{"formula": "Au3AsSe4", "sg": "Pmn2_1", "case": "(021) face", "xc": "DFT-r2SCAN", "remark": "perhaps lowered by a distortion", "surface energy [J/m²]": 0.09}
{"formula": "Tm2Ni3In5", "sg": "Cmc21", "case": "(150) surface, no spin", "xc": "DFT-r2SCAN", "surface energy [J/m²]": 1.24}
{"formula": "AgHg2GaS4", "sg": "I-42m", "case": "(101) face", "xc": "DFT-r2SCAN", "surface energy [J/m²]": 0.29}
{"formula": "Cu2CdGeTe2Se2", "sg": "Fmm2", "case": "(001) face", "xc": "DFT-r2SCAN", "surface energy [J/m²]": 0.31}
{"formula": "Ti3GeO8", "sg": "C222", "case": "(111) face", "xc": "DFT-r2SCAN", "surface energy [J/m²]": 0.83}
{"formula": "UN2", "sg": "Fm-3m", "case": "(110) face", "xc": "DFT-r2SCAN", "surface energy [J/m²]": 1.51}
{"formula": "TiV5", "sg": "P-1", "case": "(111) face", "xc": "DFT-r2SCAN", "surface energy [J/m²]": 2.27}
{"formula": "A15 Ti3Pt", "case": "(221) face", "xc": "DFT-r2SCAN", "surface energy [J/m²]": 2.32}
{"formula": "švenekite (CaH4As2O8)", "case": "(1-10) face", "xc": "DFT-r2SCAN", "surface energy [J/m²]": 0.41}
{"formula": "MnCo", "sg": "Pm-3m", "case": "(110) surface", "xc": "DFT-r2SCAN", "surface energy [J/m²]": 2.44}
{"formula": "Na2MnGeS4", "sg": "I-4", "case": "(100) face", "xc": "DFT-r2SCAN", "surface energy [J/m²]": 0.47}
{"formula": "Zn2SiO5", "sg": "Imm2", "case": "(010) face", "xc": "r2SCAN+rVV10", "surface energy [J/m²]": 1.11}